crystal & case & functional & remark & result \\
\hline
reaction Ni(iPr-amd)2* → Ni(CH3CH(CH3)NC(CH3)NC(CH3)CH3)(iPr-amd)* + H* on Al/Ni-terminated NiAl(110) precovered with 21.9 Ni per nm² & 1.64 nm² cell, iPr-amd: N,N'-diisopropylacetamidinate & optB88-vdW//rev-vdW-DF2 & the same calculation in rev-vdW-DF2 missed its lab check on clean surfaces' barriers; the barrier may be far too high, as the path may not begin at the reactant's lowest pose; the surface itself rearranges & transition-state energy relative to the adsorbed reactant 1.04 eV; transition-state energy relative to the gas-phase reactant -2.90 eV \\
decomposition of surface-bound SiI$_{3}$N(CH$_{3}$)$_{2}$ to surface-bound N(CH$_{3}$)$_{2}$ and SiI$_{3}$ on silicon-terminated tetragonal MoSi$_{2}$(112) & - & r2SCAN+rVV10//rev-vdW-DF2 & the same calculation in rev-vdW-DF2 missed its lab check; only an estimate, as no saddle converged; further bonds break past the saddle & transition-state energy relative to the adsorbed reactant 0.83 eV; transition-state energy relative to the gas-phase reactant -0.38 eV \\
the reaction BH2F* → BH2* + F* on Rh(211) & - & rev-vdW-DF2 & this method missed its lab check; only an estimate, as no saddle converged & transition-state energy relative to the adsorbed reactant 2.10 eV; transition-state energy relative to the gas-phase reactant 0.03 eV \\
SiBrN(CH$_{3}$)$_{2}$* decomposition to N(CH$_{3}$)$_{2}$* and SiBr* over the Si-terminated (210) facet of TiSi (lattice parameters ordered b < c < a) & - & rev-vdW-DF2 & this method missed its lab check & transition-state energy relative to the adsorbed reactant 0.89 eV \\
reaction Al(hfac)(CH3)* → Al(CH3)* + hfac* on Al-terminated θ-CuAl2(001) & hfac: hexafluoroacetylacetonate & optB88-vdW//rev-vdW-DF2 & the same calculation in rev-vdW-DF2 missed its lab check; the saddle has no imaginary mode on a rigid slab; the barrier may be too low, as DFT didn't follow the whole path & transition-state energy relative to the adsorbed reactant 1.62 eV \\
C$_{2}$H$_{4}$* dissociation to CH$_{2}$CH* + H* on O/Mo(110) with 8.0 O atoms/nm² & 1.12 nm² cell & RPBE//rev-vdW-DF2 & the layer rearranges into a higher form than its reference, and a lower one may exist & transition-state energy relative to the adsorbed reactant 0.78 eV; E$_{a}$ of the reverse step, with the products adsorbed apart as the reference 0.59 eV; ΔE$_{a}$,app (covered − clean), with gas-phase reference states 0.94 eV \\
the reaction Al(C2H5)3Cl* → Al(C2H5)2Cl* + C2H5* on Al/Rh-terminated RhAl(110) & - & RPBE//rev-vdW-DF2 & - & transition-state energy relative to the adsorbed reactant 0.37 eV \\
decomposition of surface-bound SiCl(CH$_{3}$)$_{3}$ to surface-bound Si(CH$_{3}$)$_{3}$ and chlorine adatom on Ru(0001) & - & optB88-vdW//rev-vdW-DF2 & the same calculation in rev-vdW-DF2 missed its lab check & transition-state energy relative to the adsorbed reactant 0.63 eV; transition-state energy relative to the gas-phase reactant -0.15 eV \\
SiI(CH$_{3}$)$_{3}$* fragmentation step giving SiI(CH$_{3}$)$_{2}$* + CH$_{3}$* on an Cu(111) slab & - & optB88-vdW//rev-vdW-DF2 & the same calculation in rev-vdW-DF2 missed its lab check; only an estimate, as no saddle converged & transition-state energy relative to the adsorbed reactant 1.11 eV; transition-state energy relative to the gas-phase reactant 0.34 eV \\
CoH(PF$_{3}$)$_{2}$* fragmentation step giving CoH(PF$_{3}$)* + PF$_{3}$* on an Co(0001) slab & - & RPBE//rev-vdW-DF2 & an earlier saddle may be higher; the saddle is mainly another motion than the bond's breaking & transition-state energy relative to the adsorbed reactant 0.59 eV \\
the reaction MoO2Cl* → MoOCl* + O* on Si-terminated Mo5Si3(110) & - & rev-vdW-DF2 & this method missed its lab check; the saddle has no imaginary mode on a rigid slab & transition-state energy relative to the adsorbed reactant 0.42 eV \\
BO* → B* + O* on Al-terminated Al$_{3}$Ta(110) & - & rev-vdW-DF2 & this method missed its lab check & transition-state energy relative to the adsorbed reactant 1.46 eV \\
loss of one F atom from adsorbed AlFI$_{3}$ to the Al/Ir-terminated IrAl(110) surface, leaving AlI$_{3}$* and F* & - & r2SCAN+rVV10//rev-vdW-DF2 & the same calculation in rev-vdW-DF2 missed its lab check; a bond is so stretched that an adsorbate may be little more than its pieces; the barrier may be far too high, as the path may not begin at the reactant's lowest pose; only an estimate, as no saddle converged & transition-state energy relative to the adsorbed reactant 1.83 eV \\
the reaction C2H4* → CH2CH* + H* on Ir(111) precovered with 7.8 CH per nm² & 1.03 nm² cell & r2SCAN+rVV10//rev-vdW-DF2 & the same calculation in rev-vdW-DF2 missed its lab check on clean surfaces' barriers & transition-state energy relative to the adsorbed reactant 0.46 eV; E$_{a}$ of the reverse step, with the products adsorbed apart as the reference 0.50 eV; ΔE$_{a}$,app (covered − clean), with gas-phase reference states 0.64 eV \\
reaction Ta(NH2)(Cp)* → Ta(Cp)* + NH2* on N-terminated ε-TaN(10-11) & - & rev-vdW-DF2 & this method missed its lab check & transition-state energy relative to the adsorbed reactant 0.56 eV \\
CH$_{3}$N(CH)CH$_{3}$* → CH$_{3}$N(CH)CH$_{2}$* + H* step on the Ni-terminated δ-Ni$_{2}$Si(100) slab (axes b < a < c) & - & r2SCAN+rVV10//rev-vdW-DF2 & the same calculation in rev-vdW-DF2 missed its lab check & transition-state energy relative to the adsorbed reactant 0.62 eV \\
SiCl$_{3}$F* ⟶ SiCl$_{3}$* + F* at the Si-terminated (011) facet of PtSi (lattice constants b < a < c) & - & rev-vdW-DF2 & this method missed its lab check & transition-state energy relative to the adsorbed reactant 0.94 eV; transition-state energy relative to the gas-phase reactant 0.57 eV \\
decomposition of surface-bound CHCHO to surface-bound CHCO and hydrogen adatom on W(110) & - & optB88-vdW//rev-vdW-DF2 & the same calculation in rev-vdW-DF2 missed its lab check & transition-state energy relative to the adsorbed reactant 0.61 eV \\
the reaction CH2CH* → CH2C* + H* on Si-terminated C49-TiSi2(021) (axes a < c < b) & - & rev-vdW-DF2 & this method missed its lab check & transition-state energy relative to the adsorbed reactant 0.68 eV \\
reaction Hf(CH3)2(Cp)* → Hf(CH3)(Cp)* + CH3* on Si-terminated HfSi(210) (axes b < c < a) & - & r2SCAN+rVV10//rev-vdW-DF2 & the same calculation in rev-vdW-DF2 missed its lab check & transition-state energy relative to the adsorbed reactant 0.89 eV \\
reaction SiH2N(C(CH3)(NCH(CH3)2))(CH(CH3)2)* → SiHN(C(CH3)(NCH(CH3)2))(CH(CH3)2)* + H* on Ni/Si-terminated NiSi(010) (axes b < a < c) & - & RPBE//rev-vdW-DF2 & - & transition-state energy relative to the adsorbed reactant 0.51 eV \\
CH$_{3}$CH$_{2}$CH$_{3}$* → CH$_{3}$CH$_{2}$CH$_{2}$* + H* on the Si-terminated tetragonal WSi$_{2}$(112) surface & - & RPBE//rev-vdW-DF2 & the reactant is unbound in this method, so this means little & transition-state energy relative to the adsorbed reactant 1.62 eV \\
SiFI3* → SiI3* + F* on Ru/Si-terminated RuSi(110) with the CsCl structure & - & r2SCAN+rVV10//rev-vdW-DF2 & the same calculation in rev-vdW-DF2 missed its lab check; only an estimate, as no saddle converged; further bonds break past the saddle & transition-state energy relative to the adsorbed reactant 0.60 eV; transition-state energy relative to the gas-phase reactant -0.60 eV \\
Br atom transfer from adsorbed AlBr$_{3}$ to the Al-terminated Al$_{3}$Ti(110) surface, leaving AlBr$_{2}$* & - & RPBE//rev-vdW-DF2 & - & transition-state energy relative to the adsorbed reactant 0.11 eV; transition-state energy relative to the gas-phase reactant -1.17 eV \\
CHNH* → CNH* + H* on the Mo/N-terminated β-Mo$_{2}$N(001) surface & - & r2SCAN+rVV10//rev-vdW-DF2 & the same calculation in rev-vdW-DF2 missed its lab check & transition-state energy relative to the adsorbed reactant 0.58 eV \\
C2* decomposition to 2 C* over NiSi$_{2}$(111) with Si termination & - & rev-vdW-DF2 & this method missed its lab check; the surface itself rearranges; a much lower path may exist & transition-state energy relative to the adsorbed reactant 2.83 eV \\
the reaction CH3CH(CH3)C(CH3)CH3* → CH3C(CH3)C(CH3)CH3* + H* on Al-terminated RuAl(100) & - & optB88-vdW//rev-vdW-DF2 & the same calculation in rev-vdW-DF2 missed its lab check & transition-state energy relative to the adsorbed reactant 0.98 eV \\
F atom transfer from adsorbed SiH$_{3}$F to the Si-terminated TaSi$_{2}$(10$\bar{1}$2) surface, leaving SiH$_{3}$* & - & rev-vdW-DF2 & this method missed its lab check & transition-state energy relative to the adsorbed reactant 0.49 eV; transition-state energy relative to the gas-phase reactant -0.49 eV \\